We ran rSCAN on V2MoAl [P42/mmc] and found that its DOS within ~0.2 eV of EF is 1.382 states/eV per atom.